DFT results

| crystal | case | method | remark | result |
|---|---|---|---|---|
| 5-layer MoSe2 with stacking sequence AbA-BcB-AbA-BcB-CaC | sites labeled bottom to top, uppercase for anions and lowercase for cations | rev-vdW-DF2 | not checked against measurements | lattice constant (fixed at the lone layer's) 3.294 Å; electrostatic potential step (vacuum above minus below) -109.4 mV; out-of-plane 2D polarization (positive upward) -0.969 pC/m |
| parallel-oriented bilayer of CdCl2 undergoing interlayer sliding from AbC AbC to AbC BcA order | sites labeled bottom to top, uppercase for anions and lowercase for cations | rev-vdW-DF2 | not checked against measurements | lattice constant (fixed at the lone layer's) 3.832 Å; peak interlayer shear stress (out of AbC AbC stacking) 236 MPa |